First-principles data

GGA-PBEsol gives C1 N2 Nb1 V2 (Pm, no. 6) a ρ of 6.446 g/cm³, an avg. NN distance r$_{NN}$ of 1.956 angstrom, an a of 4.961 angstrom, a unit-cell parameter b of 2.785 angstrom, a c lattice constant of 5.029 angstrom and a ∠(a, c) of the conventional cell of 119.5 °.
PET-OMat-S (machine-learned potential) predicts that Co6 Ta1 W1 (P4/mmm, no. 123) has a single-crystal elastic constant C44 of 169.2 GPa, a Poisson's ratio (Voigt–Reuss–Hill average) of 0.267, an aggregate compressional wave velocity V$_{P}$ of 5.665 km s⁻¹, an isotropic aggregate V$_{S}$ of 3.194 km s⁻¹ and a Debye temperature (elastic) of 464.5 K.